Computed values

We ran r²SCAN ΔSCF on an O atom (of a hydroxyl; neighbours Zn at 2.03 Å (which has 6 O), In at 2.16 Å (5 O); H at 0.968 Å; 0.97 Å from the defect) at interstitial H (charge -1; as a hydroxyl; nearest metals Zn at 2.5 Å, In at 2.6 Å, In at 2.6 Å, Ga at 2.7 Å and Zn at 2.9 Å) in In-Ga-Zn oxide (amorphous, 5:1:6 metal atomic ratio) (remark: a learned potential made the glass; it may ionize in a larger cell; metals trap two of the electrons, and in HSE06 such forms are almost never as stable as charge +1; without the cell's charged background, about 0.2 eV higher per unit of positive charge) and found that its O 1s BE shift vs. mean O BE of the defect-free film is 0.51 eV.
We ran r²SCAN+rVV10 on perovskite SrTiO3 with 4 Ca for Sr in 8 formula units (one quasi-random cell, (001) film at +3% biaxial strain, space group Pm) (remark: not checked against measurements; for one orientation of the dopants) and found that its average in-plane stress (tensile positive) is 5.1 GPa.
We ran PBEsol on the band of the O-H stretch of weakly hydrogen-bonded OH bonded to Si (the lower in wavenumber of 2 such; one mode per cell) at the reacting site after the step O-H* + HfBr4 → O-HfBr3* + HBr on α-cristobalite SiO₂(101) with a single-silanol density of 4.9 nm⁻² (1.6 nm² surface cell) (remark: not checked against measurements; the product may have lower forms; rough, from few k-points) and found that its infrared band strength per cell, summed over the two in-plane axes is 840 km/mol.
We ran r²SCAN on Li impurity in MoSi₂ (I4/mmm) (rich conditions defined by equilibrium with the elemental solids or by vacancy formation energies falling to zero, other intermetallic or compound phases disregarded) (remark: this method missed its lab check; may not be converged with the cell's size; this route is in doubt) and found that its activation energy for Si-vacancy-mediated diffusion at equilibrium under Mo-rich conditions, referenced to the most stable site is 2.82 eV and its Si-rich equilibrium activation enthalpy of diffusion via V_Si, with its most stable site as the zero of energy is 3.52 eV.
We ran binary-encounter-Bethe (BEB) theory on Hartree-Fock orbitals with an ωB97M-V threshold on gaseous GeHCl (name: chlorogermylene) (remark: not checked against measurements) and found that its total electron ionization cross section at 70 eV is 7.34 Å², its total electron ionization cross section at 100 eV is 6.82 Å², its total electron ionization cross section at 200 eV is 5.05 Å², its total electron ionization cross section at 500 eV is 2.80 Å² and its total electron ionization cross section at 1000 eV is 1.66 Å².
We ran r²SCAN+rVV10 on an N atom (bonded to 2 C and Hf, and to Zr of the surface; one of 2 alike) of intact adsorbed Hf(NEtMe)4 on clean (1̄11)-oriented monoclinic ZrO₂ surface (adsorbed at an areal density of 0.75/nm²) and found that its minimum N–C bond length is 1.46 Å, its max. N-C bond distance is 1.47 Å, its bonded N–Hf distance is 2.24 Å, its N(adsorbate)-Zr(surface) bond distance is 2.32 Å and its height above the topmost non-hydrogen atom of the adsorbate-free surface is 1.4 Å.
We ran r²SCAN on CsCl-type NiAl(110) with random on-lattice roughness from 0.25 ML of self-adatoms (mean over 2 configurations, 93 Å² surface unit cell) (remark: not checked against measurements) and found that its fraction of reflected electrons with conserved in-plane wavevector is 0.46 and its R_inter (fraction of electrons reflected into another band) is 0.13.
We ran HSE06-D3(BJ)//r²SCAN+rVV10 with a ωB97M-V cluster correction on the reaction SiHCl(g) + H* → SiH2Cl* (insertion in a surface bond) at a surface Si atom on Si(111):H (cell area 1.15 nm²) (remark: not checked against measurements) and found that its E_act (adsorbed reactants → TS) is 0.08 eV, its ΔE_TS (vs. separated reactants) is -0.46 eV and its reverse activation energy is 1.88 eV.
We ran r²SCAN on a Mg dopant on a C site (Mg_C) in 3C-SiC (remark: this charge state isn't settled) and found that its on-site magnetic moment of Mg in the +3 charge state, integrated over the PAW sphere is 0.04 Bohr magnetons and its on-site magnetic moment of Mg in the +1 charge state, integrated over the PAW sphere is 0.04 Bohr magnetons.
When Ir substituting for one Si atom at a depth of 4.9 Å in Ni/Si-terminated NiSi(111) (lattice parameters b < a < c) is calculated with RPBE on rescaled rev-vdW-DF2 geometries (remark: the same calculation in rev-vdW-DF2 missed its lab check on pure metals), the ΔE_sub (Ir from Ir(s), Si to Si(s)) is 1.90 eV.
We ran r²SCAN on r²SCAN+rVV10 geometries on a C atom (bonded to H, O and C, and to 2 Ru of the surface) of intact adsorbed MeCHO on bare Ru(0001) (coverage 0.99 per nm²) (remark: at best metastable, as a reacted form is lower) and found that its ground-state QTAIM charge of C is 0.41 e, its q_Bader(C) with the core hole (hole charge included) is -0.48 e and its adsorbate's uptake of Bader electrons in response to core ionisation (overstates the charge transfer) is 0.90.
We ran r²SCAN on an O atom (bonded to 1 In and 2 Ga; 3.73 Å from the defect) at an O vacancy (charge +2; the missing O was bonded to 1 In and 2 Zn; nearest metals Zn at 1.9 Å, Zn at 2.3 Å, In at 2.4 Å, Zn at 3.3 Å and In at 3.3 Å) in amorphous InGaZnO₄ quenched at 270 K/ps (remark: such values missed their lab check; a learned potential made the glass) and found that its ¹⁷O C_Q is 3.44 MHz and its EFG asymmetry parameter η is 0.87.